DFT results

We ran the Bethe-Salpeter equation (on r2SCAN's bands) on AgF6Rb2Rh (Fm-3m, No. 225) and found that its lowest singlet exciton binding energy from the Bethe–Salpeter equation is 2.573 eV and its singlet–triplet energy gap ΔE_ST is 562.6 meV. We ran DFT (r2SCAN) on F4FeITl2 (P2_1/c, No. 14) and found that its electron DOS mass is 25.65 m0, its lightest principal electron mass is 34.75 m0, its energy separation to the next conduction band at the CBM is 0.21 eV, its hole density-of-states effective mass is 3.04 m0, its effective hole mass m_h* along the direction of smallest mass is 0.40 m0 and its highest hole effective mass in any crystal direction is 38.9 m0. When SbSiZr (P4/nmm, No. 129) is calculated with r2SCAN+rVV10, the magnetization M is 0.00 μ_B/atom. We ran hybrid DFT (HSE06) on BrCl (P4_122, No. 91) and found that its calculated direct band gap is 2.89 eV. When Br2Ge (P-3m1, No. 164) is calculated with r2SCAN+D4, the calculated density is 4.34 g/cm³ and the formation energy with respect to competing phases is 27 meV atom⁻¹. When ThAlB (P63/mmc) is calculated with r2SCAN+rVV10, the calculated density is 8.22 g/cm³, the formation energy with respect to competing phases is 113 meV atom⁻¹, the cohesive energy is 5.87 eV per atom and the density of states at the Fermi level is 0.17 per eV per atom. When Cu2GeSe4Sr (Ama2, No. 40) is calculated with DFT (r2SCAN), the E_f is -0.81 eV per atom. We ran DFT (r2SCAN) on IrRh4Sc (C2/m, No. 12) and found that its magnetization M is 0.00 μ_B/atom.